First-principles data

HSE06 on r2SCAN+rVV10 geometries gives the 180° domain wall on (10-10) in wurtzite ZnS (the zigzag inversion boundary IDB*, at +2% biaxial strain across the polar axis) (remark: not checked against measurements) a wall energy of 115.5 mJ/m² and a barrier to domain-wall propagation by one step, whole wall moving together of 207.0 mJ/m².
scalar-relativistic Hartree-Fock gives an isolated neutral Sr–Nb atom pair (lowest electronic state found, spin-unrestricted) (remark: unlike r2SCAN's) a net number of unpaired electrons at 1.1 Å of 3, a net number of unpaired electrons at 1.5 Å of 5, a net number of unpaired electrons at 1.6 Å of 5 and a net number of unpaired electrons at 1.8 Å of 5.
harmonic transition-state theory on rev-vdW-DF2 gives splitting of chemisorbed HBr into bromine and hydrogen adatoms on Mo(110) pre-covered by bromine at 6.2 atoms/nm² (1.12 nm² cell) (remark: this method missed its lab check on clean surfaces' barriers; the saddle is mainly another motion than the bond's breaking) a log10(k<sub>f</sub>/s⁻¹) at 200 °C of 12.9, a log10(k<sub>f</sub>/s⁻¹) at 300 °C of 13.1, a log10(k<sub>f</sub>/s⁻¹) at 400 °C of 13.1 and a log10 of the reverse rate constant in s⁻¹ at 300 °C, per site at unit coverages of -5.5.
r2SCAN predicts that a Zn atom (neighbours O at 1.92, 1.94, 1.97 and 2.17 Å; nearest metal Ga at 2.91 Å; 2.41 Å from the defect) at interstitial H (charge +1; as a hydroxyl; nearest metals Zn at 2.3 Å, Zn at 2.4 Å, Ga at 2.5 Å, Zn at 2.5 Å and Zn at 2.6 Å) in a-Ga-Zn-O (cation ratio Ga:Zn = 1:2) (remark: not checked against measurements; a learned potential made the glass; without the cell's charged background, about 0.2 eV higher per unit of positive charge; with the core hole its sign may differ) has a Zn 1s XPS binding energy shift (initial-state approximation) referenced to the mean of all Zn sites in the defect-free film of 0.62 eV and an initial-state chemical shift of the Zn 1s XPS binding energy from the same atom's defect-free value of 0.39 eV.
r2SCAN+rVV10//rev-vdW-DF2 gives C–H bond cleavage in EtCpH* to give (EtCp)* and H* over Co(0001) (EtCpH: 1-ethylcyclopentadiene) (remark: not checked against measurements) a ΔE of reaction with adsorbates at infinite separation of -0.59 eV.
r2SCAN+rVV10 gives rearranged fluorinated monoclinic HfO<sub>2</sub>(-111) with surface F, after 2-for-1 replacement of oxygen by fluorine (2.3 O replaced per nm²) (1.31 nm² cell) (remark: a rebuilt layer, which a real surface needn't reach) a change in the vacuum level from the unmodified surface, with potentials aligned deep in the slab of -0.87 eV.
CCSD(T)//ωB97X-D3(BJ) gives the gas-phase dissociative ionization e⁻ + Se(tBu)Cl → SeCl + tBu⁺ + 2 e⁻ (remark: not checked against measurements) a minimum energy thermochemically required for the reaction at 0 K of 9.42 eV.
transition-state theory on ωB97M-V//r2SCAN+rVV10 gives bis(ethylcyclopentadienyl)ruthenium adsorbed on a full inhibitor layer of butanal (bound by butanal → C4H8O*; 0.9 per nm²) on amorphous Si<sub>3</sub>N<sub>4</sub>, surface groups: 4.3 NH<sub>2</sub>/nm² + 4.3 NH/nm² (1.16 nm² cell, gas at 10 Pa) (remark: not checked against measurements; one patch of a glass that a learned potential made; the slab has a lower form; with estimated vibrations) a log10(θ) at adsorption-desorption equilibrium for the intact molecule, 250 °C, reactions ignored of -3.6.
B3LYP-D4/C-PCM with 12 explicit outer waters gives aqueous [In(CH3S)(H2O)5]²⁺ (octahedral, singlet, ligand bound by 1 thiol S; ligand, in any protonation state: methanethiolate) a mean bond length from In to the ligand's thiol S of 2.477 Å, an In–water bond distance (avg.) of 2.254 Å, a number of H-bonds donated by the solute to the outer waters of 10 and a count of accepted hydrogen bonds from outer-sphere water of 4.
r2SCAN ΔSCF on r2SCAN+rVV10 geometries predicts that a Hf atom (bonded to 3 N and 5 C, and to N of the surface) of intact adsorbed HfCp(NMe2)3 on clean c-TaN(100) with a distorted structure (coverage 0.65 per nm²) (remark: its lab check passed, but had no case like this; the thin slab distorts; the surface is metastable, as it has a lower form; the slab is probably too thin, so it may be 0.4 eV off; its calibration, in a metal, may not carry over; a bond of the surface opens; less sure for a transition metal in a compound) has a Hf 4f7/2 binding energy (referenced to the Fermi level, calibrated to one measured line) of 15.78 eV.
CCSD(T)//ωB97X-D3(BJ) gives the gas-phase dissociative ionization e⁻ + InCp → In + Cp⁺ + 2 e⁻ (remark: not checked against measurements) a minimum energy thermochemically required for the reaction at 0 K of 11.63 eV.
r2SCAN+rVV10//rev-vdW-DF2 gives the elementary step CH<sub>3</sub>NH<sub>2</sub>* + * → CH<sub>3</sub>NH* + H* on Ru(0001) (remark: not checked against measurements) a ΔE of reaction with adsorbates at infinite separation of -0.25 eV.
PBEsol predicts that P hopping between interstitial positions in wurtzite beryllium oxide (space group #186) (path: the lowest for long-range travel, charge -1) (remark: a rival form or path lies close; not checked against measurements) has a migration volume (positive if pressure raises the barrier) of 1.3 Å³, a biaxial strain sensitivity of the activation energy for migration, (001) plane, tension positive of -69 meV/%, a smallest signed change in migration barrier per unit tensile strain over all orientations, uniaxial stress along [100] of -64 meV/% and a largest (most positive) strain coefficient of the migration energy among orientations, under uniaxial tension along [100] of -4 meV/%.
rev-vdW-DF2 on r2SCAN+rVV10 geometries predicts that single Ru atom on suspended pristine single-layer 1H-MoS<sub>2</sub>, 2% biaxial tension applied (remark: not checked against measurements; assumes that the spin changes freely) has an energy barrier for passing through the monolayer from the landing site of 2.02 eV.
r2SCAN-D4/SMD//B3LYP-D4 with no outer waters and a literature proton hydration energy gives the aqueous acid–base equilibrium [Hf(OH)<sub>4</sub>(H<sub>2</sub>O)<sub>2</sub>] ⇌ H⁺ + [Hf(OH)<sub>5</sub>(H<sub>2</sub>O)]⁻ (remark: the same calculation in ωB97M-V/SMD missed its lab check; the method's mean absolute error on like measurements is 4.0 log units) a −log K<sub>a</sub> at 25 °C of 9.6.
one-shot HSE06 on r2SCAN+rVV10 orbitals and geometries gives a vacuum-separated ZrO<sub>2</sub> (001) slab containing 12 cation planes and constructed from the non-centrosymmetric orthorhombic structure (space group Pca2_1) (polar axis c, 1×2 cell, with 1 × (O²⁻ added on the positive face and O²⁻ taken off on the negative face) per 53 Å² cell) (remark: not checked against measurements; the k-mesh can miss a band edge) an ionisation energy E<sub>I</sub> on the P+ side of 8.03 eV, an IP on the negative side of the polarization of 8.25 eV, an electron affinity E<sub>vac</sub> − E<sub>C</sub> on the side with positive bound polarization charge of 3.11 eV, an electron affinity of the negative polar surface of 3.33 eV and a computed band-gap energy (counting any surface states) of 4.92 eV.
PBE0-D3(BJ)/SMD//B3LYP-D4 gives the aqueous cleavage of the In-O bond of In(OH)2(H2O)-OIn(OH)2(H2O) (a cluster model of In2O3) by HF (3 further explicit waters, etchant at 1 mol/L, a path on which the metal first binds the new group) (remark: this method missed its lab check; the change with temperature is unreliable; the metal has fewer neighbors than in many solids, so may react far more easily than its film; the metal may hold too few waters; ωB97M-V's barriers on metals are below measured ones; forms with a further bridge, which can be much lower, were left out) a log10(k<sub>Eyring</sub>/s⁻¹) per bond at 80 °C with 1 mol/L etchant of 5.9.
a collision-limit estimate on r2SCAN-D4//PBE0-D3(BJ) gives the gas-phase reaction Ru(CO)4(NCMe) → Ru(CO)4 + MeCN (NCMe: acetonitrile) (remark: not checked against measurements) a log10 of an upper bound on the high-pressure rate constant in s⁻¹ at 200 °C of 7.6, a log10 of an upper bound on the high-pressure rate constant in s⁻¹ at 300 °C of 9.4 and a log10 of an upper bound on the high-pressure rate constant in s⁻¹ at 400 °C of 10.7.
B2GP-PLYP-D3(BJ)//ωB97X-D3(BJ) predicts that the gas-phase dissociation SiH3(CH2Ph) → SiH2(CH2Ph) + H (remark: not checked against measurements) has a bond dissociation energy D_0 of 3.83 eV.
ωB97M-V/SMD//B3LYP-D4 predicts that the aqueous cleavage of the Si-C bond of SiF3-CH3 (a cluster model of a low-k organosilicate) by HF2⁻ (4 further explicit waters, etchant at 1 mol/L, associative path) (remark: this method missed its lab check) has a gas-phase electronic energy component of the Gibbs free energy of activation at 25 °C of 69.5 kJ mol⁻¹, an implicit solvation contribution to the free energy barrier at 25 °C of -23.1 kJ mol⁻¹, a ZPE correction to the activation free energy at 25 °C of 4.7 kJ mol⁻¹, a thermal correction to ΔH‡ at 25 °C (ZPE not included) of -2.5 kJ mol⁻¹ and a ΔG‡ − ΔH‡ at 25 °C (entropic term, −TΔS‡) of 59.1 kJ mol⁻¹.
RPBE//r2SCAN+rVV10 predicts that the reaction Ga* + 3 F* + SiCl4(g) → GaF2Cl(g) + SiFCl3(g) at the added Ga atom (originally bonded to 6 F) on GaF<sub>3</sub>(01-12) with a single extra GaF<sub>3</sub> formula unit (2.01 nm² cell) (remark: r2SCAN+rVV10 missed its lab check on which materials etch) has a ΔE<sub>overall</sub> per atom removed of 0.09 eV.
B3LYP-D4/C-PCM predicts that the first transition state in the aqueous cleavage of the Si-O bond of SiH2(OH)-OSiH3 (a cluster model of hydrogen silsesquioxane) by water (helped by H3PO4) (3 further explicit waters, etchant at 1 mol/L, associative path; at this point: Si-O forms) has a silicon–oxygen separation along the bond to the leaving group of 1.689 Å, a modulus of the imaginary frequency ω<sub>i</sub> of 56 1/cm, an internuclear distance of the nascent Si–O bond of 2.430 Å and an attack angle relative to the bond to the leaving group of 177 °.
PBE0-D3(BJ)/SMD//B3LYP-D4 gives Ti–O bond cleavage in Ti(OH)<sub>3</sub>-OTi(OH)<sub>3</sub> (a cluster model of TiO<sub>2</sub>) by HF together with H<sub>3</sub>O⁺ in aqueous solution (3 further explicit waters, etchant at 1 mol/L, its parts already together, a path on which the metal first binds the new group) (remark: this method missed its lab check; includes the metal's uptake of water; the metal may hold too few waters; forms with a further bridge, which can be much lower, were left out) a free energy of the pre-reaction complex with respect to the isolated reactants at 25 °C of -13.9 kJ mol⁻¹, a Gibbs free energy difference ΔG at 25 °C of transition state 1 (Ti-F formation accompanied by H transfer) with respect to the sum of the isolated reactants of -8.3 kJ mol⁻¹, a free energy of intermediate 1 (bond not yet cleaved, new ligand other than water bound to the metal) at 25 °C with respect to the separated reactants of -53.4 kJ mol⁻¹, a ΔG‡(TS2, H transfer) measured from the separated reactants at 25 °C of -17.0 kJ mol⁻¹, a Gibbs energy of the 2nd intermediate with respect to the infinitely separated reactants at 25 °C (bond retained, new group other than water coordinated to the metal) of -23.6 kJ mol⁻¹ and a TS3 free energy vs. free reactants (Ti-O bond rupture, 25 °C) of -5.8 kJ mol⁻¹.
r2SCAN+rVV10 predicts that AlCl3 adsorbed on fluorinated α-Al2O3(0001) with 5.1 terminal F and 5.1 bridging F per nm² (coverage 0.73 × 10¹⁴ cm⁻², molecular state) has a surface deformation energy of 1.67 eV, an adsorbate preparation energy of 0.79 eV, an interaction term of the adsorption energy, with adsorbate and surface in their deformed geometries of -4.06 eV, a non-local van der Waals contribution to the adsorption energy of -0.31 eV, a change in zero-point vibrational energy on adsorption of 0.04 eV and a harmonic wavenumber of the highest-frequency adsorbate mode of 648 1/cm.
HSE06 (relaxed in HSE06) predicts that O-site F in amorphous In-Zn mixed oxide ([In]:[Zn] = 1:1) (at an O site originally bonded to Zn at 1.93 Å, Zn at 1.95 Å, In at 2.05 Å, Zn at 2.18 Å, Fermi level at the conduction band minimum, against ½F2 and ½O2) (remark: a learned potential made the glass; not checked against measurements; one site in one model; includes a lasting rearrangement of the glass) has a defect formation energy, q = -1 of 3.54 eV.
r2SCAN with HSE06 band edges gives a Si interstitial in cuprite cuprous oxide (remark: a lower state may be missing; spin-orbit coupling matters here, and is left out; a charge may not be stable; the carriers probably lie mostly on the host's atoms) a transition level ε(+2/+1) measured from the VBM of 0.52 eV, a transition level ε(+2/+1) measured down from the CBM of 1.51 eV, a transition level ε(+1/0) measured from the VBM of 0.58 eV and a transition level ε(+1/0) measured down from the CBM of 1.45 eV.
r2SCAN gives layered hexagonal (held flat) Zn0.67Mg0.33O with uncompensated vacancies on 6.25% of the O sites (stress-free, one quasi-random Zn32Mg16O45 cell) (remark: not checked against measurements) a unit-cell dimension a of 3.409 Å and a lattice constant c of 4.370 Å.
a collision-limit estimate on ωB97M(2)//PBE0-D3(BJ) predicts that the gas-phase reaction Y(OEt)3 → Y(OEt)2 + OEt (remark: not checked against measurements) has a log10 of an upper bound on the high-pressure rate constant in s⁻¹ at 200 °C of -31.4, a log10 of an upper bound on the high-pressure rate constant in s⁻¹ at 300 °C of -22.7 and a log10 of an upper bound on the high-pressure rate constant in s⁻¹ at 400 °C of -16.5.
LAK on r2SCAN geometries gives an O atom (neighbours Ga at 1.83 Å (which has 4 O), In at 2.10 Å (3 O), In at 2.32 Å (5 O); 3.21 Å from the defect) at an O vacancy (charge +1; the missing O was bonded to 2 In and 1 Ga; nearest metals In at 1.5 Å, Ga at 2.6 Å, In at 2.7 Å, Zn at 3.2 Å and In at 4.7 Å) in amorphous phase of In-Ga-Zn-O with 4:1:1 cation stoichiometry (remark: not checked against measurements; a learned potential made the glass; this form is never the stable one in HSE06) an isotropic component of the ¹⁷O hyperfine tensor of -43.3 MHz, a principal ¹⁷O hyperfine coupling constant of smallest magnitude of -32.4 MHz, a ¹⁷O hyperfine coupling A<sub>yy</sub> (intermediate-magnitude principal value) of -32.7 MHz and a ¹⁷O hyperfine tensor eigenvalue of greatest magnitude of -64.9 MHz.
RPBE//PBE0-D3(BJ) gives the gas-phase reaction Al(C2H5)3 → Al(C2H5)2 + C2H5 (remark: not checked against measurements) a Δ<sub>r</sub>H(298 K) of 268.5 kJ mol⁻¹.
r2SCAN+rVV10 predicts that tetrakis(dimethylamido)hafnium adsorbed on a full inhibitor layer of acetic acid (bound by AcOH + OH* → C2H3O2* + H2O; 4.1 per nm²), less one molecule per cell, on amorphous TiO<sub>2</sub> surface bearing 4.1 OH groups per nm² (1.46 nm² cell) (remark: one patch of a glass that a learned potential made) has a shortest adsorbate–surface Hf–O distance (Hf of the adsorbate, O of the surface) of 2.40 Å, a Δz of the precursor's Hf from the undisturbed layer's top heavy atom, positive above it of 1.5 Å and a sum of the Bader net atomic charges over the adsorbed molecule of 0.05 e.
RPBE + dilute-defect thermodynamics gives trigonal Pd<sub>2</sub>Al<sub>3</sub> (space group #164) (0.2 at.% excess Pd) (remark: the same calculation in r2SCAN missed its lab check on diffusion in compounds) an effective activation energy of Al vacancy diffusion along the c axis at 300 °C (formation + migration) of 2.39 eV and a c-axis effective activation energy for diffusion mediated by Al interstitials at 300 °C, E<sub>f</sub> + E<sub>m</sub> of 1.28 eV.